DFT results

Task: estimate the DFT-PBEsol result for Cu substituting for Mo (site 2 of 2) in β′-MoO3 (P21/c) (1 in 8) (remark: doubtful).
Answer: ΔE_sub 11.42 eV

Q: What does r2SCAN+rVV10 give for a Ge atom occupying a P lattice site (Ge(P)) in LaCrP₂O₈ (P3̄) (site fraction 1/6)?
A: The ΔE_sub is 4.72 eV.

Q: What does PET-MAD-S 1.6+D3(BJ) (machine-learned potential) give for Hg substituting for Cd in BaCaCdSb2 (Cmc21) (1 in 6)?
A: The ΔE_sub is 0.44 eV.

Q: What does DFT-PBEsol give for Ru substituting for Fe (next to 4 Fe and 8 Ni) in Fe5Ni4 (I4/mmm) (1 in 15)?
A: The ΔE_sub is 0.57 eV.

Task: estimate the GAM result for a Tl atom occupying an In lattice site (Tl(In)) in Ir₃InB (R3̄m) (site fraction 1/7) (remark: doubtful: it includes the strain energy of another functional's geometry).
Answer: ΔE_sub 1.66 eV

Q: What does BLYP give for an Ag atom occupying a Cu lattice site (Ag(Cu)) in La₅CuBi₃ (P6₃/mcm) (site fraction 1/4) (remark: doubtful: it includes the strain energy of another functional's geometry)?
A: The ΔE_sub is -0.18 eV.

Q: What does DFT-HSE06 give for a Hf atom occupying a Nb lattice site (Hf(Nb)) in Ti₃Ta₄NbC₄ (P3m1) (site fraction 1/4) (remark: doubtful: it includes the strain energy of another functional's geometry)?
A: The ΔE_sub is 0.16 eV.

Task: estimate the DFT-r2SCAN result for a Cu atom occupying a Pb lattice site (Cu(Pb)) in PbO (I4/m) (site fraction 1/12) (remark: doubtful: it includes the strain energy of another functional's geometry).
Answer: ΔE_sub 1.47 eV

Q: What does DFT-PBEsol give for an Ir atom occupying a Pt lattice site (Ir(Pt)) (site 2 of 2) in Ti₂MnFePt₂Ga₂ (P4̄m2) (site fraction 1/8)?
A: The ΔE_sub is -0.15 eV.

Task: estimate the SevenNet-0 (machine-learned potential) result for a Fe atom occupying a Rh lattice site (Fe(Rh)) in Hf₃Rh₂In₃ (P6̄2m) (site fraction 1/6).
Answer: ΔE_sub 1.10 eV

Task: estimate the DFT (LDA) result for P substituting for Se (site 1 of 2) in Nb2MoSe2Te4 (P3m1) (1 in 8) (remark: doubtful: it includes the strain energy of another functional's geometry).
Answer: ΔE_sub 1.04 eV

Q: What does DFT-PBEsol give for Co substituting for Si in β-ZrSi (Cmcm) (1 in 12)?
A: The ΔE_sub is 1.30 eV.

Task: estimate the MACE-MPA-0 (machine-learned potential) result for a Zn atom occupying a Mg lattice site (Zn(Mg)) (site 4 of 5) in Mg₁₂In₃Ga (P4/mmm) (site fraction 1/48).
Answer: ΔE_sub 0.12 eV

Task: estimate the DFT-HSE06 result for a Fe atom occupying a Ta lattice site (Fe(Ta)) (12-fold site) in Ta₃B₂ (P4/mbm) (site fraction 1/18).
Answer: ΔE_sub 0.83 eV

Task: estimate the DFT (LDA) result for a Se atom occupying a Cl lattice site (Se(Cl)) (site 2 of 2) in NiCl₂ (P6₃mc) (site fraction 1/16) (remark: doubtful: it includes the strain energy of another functional's geometry).
Answer: ΔE_sub 1.59 eV

Task: estimate the DFT-PBEsol result for Ag substituting for Cu (site 2 of 2) in Cu3Al (Pmmn) (1 in 24).
Answer: ΔE_sub 0.48 eV